Calculated properties

harmonic transition-state theory on r²SCAN+rVV10//rev-vdW-DF2 predicts that cyclo[C(CH2CH3)CHCH(O)CHCH]* + O* → cyclo[C(CHCH3)CHCH(O)CHCH]* + OH* on Ru(10-11) (remark: the same calculation in rev-vdW-DF2 missed its lab check on barriers) has a log10(kf/s⁻¹) at 200 °C, per site at unit coverages of 0.5, a log10(kf/s⁻¹) at 300 °C, per site at unit coverages of 2.6, a log10(kf/s⁻¹) at 400 °C, per site at unit coverages of 4.1 and a log10 of the reverse rate coefficient in s⁻¹ per surface site at 300 °C, for unit coverages of the reacting species of 1.2. ωB97X-D3(BJ) predicts that gaseous Sr(O2CH)2⁺ (doublet, rearranged, cation of: bis(formato)strontium) has a Sr-O distance (min.) of 2.347 Å.